First-principles data

CH3NCH2 adsorbed on Pt(111)
functional: rev-vdW-DF2
nearest-neighbour C_ads–Pt_surf distance: 2.05 Å
nearest-neighbour N_ads–Pt_surf distance: 2.09 Å
d(C–H) in the adsorbate: 1.10 Å
longest C–N bond in the adsorbed species: 1.47 Å